Calculated properties

[DFT (r2SCAN)] trigonal Lu₂O₂S (lutetium oxysulfide) in P3̄m1, evaluated at temperature T = 600 K: frequency below which phonons contribute 50% of κL in 100 nm grains = 84 cm^-1, frequency below which phonons contribute 90% of κL in 100 nm grains = 187 cm^-1